DFT results

a-MoO3 surface (4.1 OH nm⁻²) representing the native oxide of molybdenum, tetrakis(dimethylamido)hafnium adsorbed on a full inhibitor layer of pyridine (bound by pyridine → C5H4N* + H*; 2.0 per nm²), 1.46 nm² surface unit cell, gas-phase pressure of 10 Pa
functional: transition-state theory on optB88-vdW//r²SCAN+rVV10
remark: not checked against measurements; one patch of a glass that a learned potential made; with estimated vibrations
log10(θ) at adsorption-desorption equilibrium for the intact molecule, 250 °C, reactions ignored: -3.4

TiN (100), bare, Mo(CO)6 adsorbed on a full inhibitor layer of butylamine (bound by BuNH2 → C4H10N* + ½ H2; 5.6 per nm²), 1.78 nm² surface unit cell, gas-phase pressure of 10 Pa
functional: transition-state theory on optB88-vdW//r²SCAN+rVV10
remark: not checked against measurements; its electronic state is in doubt; with estimated vibrations
log10(θ) at adsorption-desorption equilibrium for the intact molecule, 250 °C, reactions ignored: -9.3

a-HfO2 (6.7 OH/nm²), H2O adsorbed on a full inhibitor layer of octylphosphonic acid (bound by OctPO3H2 + OH* → PC8H17O3* + H* + H2O; 5.0 per nm²), 1.19 nm² surface unit cell, gas-phase pressure of 10 Pa
functional: transition-state theory on HSE06-D3(BJ)//r²SCAN+rVV10
remark: r2SCAN+rVV10 missed its lab check on layers' densities and losses; one patch of a glass that a learned potential made
log10(θ) at adsorption-desorption equilibrium for the intact molecule, 250 °C, reactions ignored: -11.1

bare (110) face of tungsten, HfCl4 adsorbed on a full inhibitor layer of benzoic acid (bound by PhCOOH → C7H5O2* + ½ H2; 2.0 per nm²), less one molecule per cell,, 1.48 nm² surface unit cell, gas-phase pressure of 10 Pa
functional: transition-state theory on optB88-vdW//r²SCAN+rVV10
remark: not checked against measurements; with estimated vibrations
log10(θ) at adsorption-desorption equilibrium for the intact molecule, 250 °C, reactions ignored: 0.0

(2×2)-O/Ru(0001) with 1/4 ML of O at hcp sites, methoxo(methyl)bis(methylcyclopentadienyl)hafnium adsorbed, 1.01 nm² surface unit cell, gas-phase pressure of 10 Pa
functional: transition-state theory on r²SCAN+rVV10
remark: not checked against measurements; crowded by its periodic images
log10(θ) at adsorption-desorption equilibrium for the intact molecule, 250 °C, reactions ignored: -0.1

bare (110) face of molybdenum, MoCl5 adsorbed on a full inhibitor layer of butyltrihydroxysilane (bound by Si(nBu)(OH)3 → SiC4H11O3* + ½ H2; 5.2 per nm²), less one molecule per cell,, 1.54 nm² surface unit cell, gas-phase pressure of 10 Pa
functional: transition-state theory on rev-vdW-DF2//r²SCAN+rVV10
remark: not checked against measurements; each molecule is taken to wait as the bound ion; the adsorbed precursor is ionized, so this holds only at about one per cell; the reference layer relaxed to a lower form; with estimated vibrations
log10(θ) at adsorption-desorption equilibrium for the intact molecule, 400 °C, reactions ignored: -2.8

bare (111) face of copper, Co(CO)3(NO) adsorbed on a full inhibitor layer of aniline (bound by aniline → C6H6N* + ½ H2; 5.4 per nm²), less one molecule per cell,, 1.48 nm² surface unit cell, gas-phase pressure of 10 Pa
functional: transition-state theory on r²SCAN+rVV10
remark: not checked against measurements; with estimated vibrations
log10(θ) at adsorption-desorption equilibrium for the intact molecule, 250 °C, reactions ignored: -11.1

amorphous Al2O3 with 7.2 F per nm², tricarbonyl(2,3-dimethylbutadiene)ruthenium adsorbed, 1.11 nm² cell, gas at 10 Pa
functional: transition-state theory on r²SCAN+rVV10
remark: not checked against measurements; one patch of a glass that a learned potential made; the slab has a lower form
log10(θ) at adsorption-desorption equilibrium for the intact molecule, 250 °C, reactions ignored: -3.7

a-SiO2 (4.1 OH/nm²), HfCl4 adsorbed on a full inhibitor layer of benzoic acid (bound by PhCOOH + OH* → C7H5O2* + H2O; 3.4 per nm²), less one molecule per cell,, 1.45 nm² surface unit cell, gas-phase pressure of 10 Pa
functional: transition-state theory on rev-vdW-DF2//r²SCAN+rVV10
remark: not checked against measurements; one patch of a glass that a learned potential made; the slab has a lower form; with estimated vibrations
log10(θ) at adsorption-desorption equilibrium for the intact molecule, 250 °C, reactions ignored: -1.4

wurtzite CoO(0001) with 5.7 bridging OH per nm² (a model of cobalt's native oxide), carrying the product of Ru(tmm)(CO)3 → C7H5O3Ru* + H* (by C-H scission, and then H2O leaves to the gas, taking the surface's OH with it), H2 adsorbed, 1.40 nm² surface unit cell, gas-phase pressure of 10 Pa
functional: transition-state theory on HSE06-D3(BJ)//r²SCAN+rVV10
remark: not checked against measurements; the precursor's own reaction is doubtful
log10(θ) at adsorption-desorption equilibrium for the intact molecule, 250 °C, reactions ignored: -7.2

a-Si3N4 with 4.3 NH2/nm² and 4.3 NH/nm², Mo(C6H6)2 adsorbed on a full inhibitor layer of acetylacetone (enol) (bound by Hacac + NH2* → C5H7O2* + NH3; 3.4 per nm²), less one molecule per cell,, 1.16 nm² surface unit cell, gas-phase pressure of 10 Pa
functional: transition-state theory on r²SCAN+rVV10
remark: not checked against measurements; a structure isn't fully relaxed; one patch of a glass that a learned potential made; the slab has a lower form; with estimated vibrations
log10(θ) at adsorption-desorption equilibrium for the intact molecule, 250 °C, reactions ignored: -6.7

bare (0001) face of cobalt, dicarbonyl(cyclopentadienyl)cobalt adsorbed on a full inhibitor layer of butanethiol (bound by BuSH → C4H9S* + ½ H2; 6.1 per nm²), 1.47 nm² surface unit cell, gas-phase pressure of 10 Pa
functional: transition-state theory on rev-vdW-DF2//r²SCAN+rVV10
remark: not checked against measurements; with estimated vibrations
log10(θ) at adsorption-desorption equilibrium for the intact molecule, 250 °C, reactions ignored: -11.1

bare (111) face of rhodium, MoCl5 adsorbed on a full inhibitor layer of (dimethylamino)trimethylsilane (bound by SiMe3(NMe2) → SiC5H14N* + ½ H2; 2.0 per nm²), less one molecule per cell,, 0.99 nm² surface unit cell, gas-phase pressure of 10 Pa
functional: transition-state theory on optB88-vdW//r²SCAN+rVV10
remark: not checked against measurements; its electronic state is in doubt; r2SCAN+rVV10's magnetism here may be an artefact; with estimated vibrations
log10(θ) at adsorption-desorption equilibrium for the intact molecule, 400 °C, reactions ignored: 0.0

hydroxylated rutile SnO2(110) (4.7 terminal and 4.7 bridging OH per nm²), tricarbonyl(trimethylenemethane)ruthenium adsorbed, 1.29 nm² surface unit cell, gas-phase pressure of 10 Pa
functional: transition-state theory on HSE06-D3(BJ)//r²SCAN+rVV10
remark: not checked against measurements; sensitive to the slab's thickness
log10(θ) at adsorption-desorption equilibrium for the intact molecule, 250 °C, reactions ignored: -8.0